According to DFT (PBEsol), the F_Cu substitutional defect at the Σ5(310)[001] STGB in fcc Cu (one F atom per 0.20 nm² of boundary, pulled along its normal at 0 K with the lateral lattice held, 40-site bicrystal 3.6 Å across at its narrowest with boundaries 12 Å apart, strain counted from the clean bicrystal's length, tension positive) has a normal stress σ_n (ε = 0%) of 1.4 GPa, a normal stress σ_n (ε = 3%) of 6.4 GPa, a normal stress σ_n (ε = 6%) of 10.3 GPa, a normal stress σ_n (ε = 9%) of 12.2 GPa and a normal stress σ_n (ε = 12%) of 13.5 GPa.
At the DFT (r2SCAN) level, the Σ5 (310)[001] symmetric tilt grain boundary in bcc Mo (pulled along its normal at 0 K with the lateral lattice held, 52-site bicrystal 5.2 Å across at its narrowest with boundaries 13 Å apart, 520 eV cutoff, strain counted from the clean bicrystal's length, tension positive) (remark: not fully relaxed) shows a normal stress σ_n (ε = 12%) of 18.5 GPa.
According to RPBE, Bi on Al sites at the Σ9 (221)[1$\bar{1}$0] STGB in fcc Al (1 Bi atom per 0.48 nm² of GB, loaded normal to the GB at 0 K, lateral dimensions fixed, 80-site bicrystal, minimum width 5.6 Å, GB spacing 14 Å, strain relative to the clean bicrystal length, tension positive) has a normal stress σ_n (ε = 0%) of -1.6 GPa and a normal stress σ_n (ε = 3%) of 1.0 GPa.
According to DFT (PBEsol), the Σ11 (113)[1-10] symmetric tilt grain boundary in fluorite NiSi2 (pulled along its normal at 0 K with the lateral lattice held, 42-site bicrystal 3.8 Å across at its narrowest with boundaries 12 Å apart, 450 eV cutoff, strain counted from the clean bicrystal's length, tension positive) (remark: not fully relaxed; a rearranged structure's, as it has already given way in part) has a normal stress σ_n (ε = 15%) of 13.0 GPa.
At the DFT (PBEsol) level, the (30-31)[1-210] symmetric tilt boundary in hexagonal close-packed Ru (pulled along its normal at 0 K with the lateral lattice held, 60-site bicrystal 2.7 Å across at its narrowest with boundaries 12 Å apart, 450 eV cutoff, strain counted from the clean bicrystal's length, tension positive) (remark: a lower structure of the boundary may exist; the cell's two boundaries interact; not fully relaxed) shows a normal stress σ_n (ε = 15.75%) of 21.9 GPa, a normal stress σ_n (ε = 16.5%) of 22.1 GPa and a normal stress σ_n (ε = 18%) of 21.4 GPa.
According to DFT (PBEsol), Ni substituting for W at the Σ7 (321)[-111] symmetric tilt grain boundary in bcc W (one Ni atom per 0.38 nm² of boundary, pulled along its normal at 0 K with the lateral lattice held, 60-site bicrystal 5.5 Å across at its narrowest with boundaries 13 Å apart, strain counted from the clean bicrystal's length, tension positive) (remark: not fully relaxed) has a normal stress σ_n (ε = 15%) of 19.0 GPa and a normal stress σ_n (ε = 18%) of 20.5 GPa.